Calculated properties

Crystal  Space group  System  Theory  Remark  Result
zincblende boron phosphide  F-43m  Mo_{B}, +1 charge state with 2 unpaired e⁻  HSE06 hybrid DFT  from a small supercell, whose images affect the defect strongly  on-site IFC of Mo (isotropic) 22.2 eV/Å²
zincblende gallium(III) phosphide  F-43m  Mo_{Ga}, +1 charge state with 2 unpaired e⁻  r2SCAN meta-GGA  -  on-site IFC of Mo (isotropic) 16.7 eV/Å²
carbon (C)  Fd-3m  Mo_{i}, uncharged  DFT (PBEsol)  from a small supercell, whose images affect the defect strongly  on-site force constant of Mo along the softest direction 57.7 eV/Å²; on-site force constant of Mo along the intermediate principal axis 65.8 eV/Å²; on-site force constant of Mo along the stiffest direction 76.0 eV/Å²
alpha-Al2O3  R-3c  Mo on Al's site, neutral, 3 unpaired electrons  DFT (PBEsol)  -  on-site force constant of Mo along the softest direction 29.7 eV/Å²; on-site force constant of Mo along the intermediate principal axis 34.1 eV/Å²; on-site force constant of Mo along the stiffest direction 34.1 eV/Å²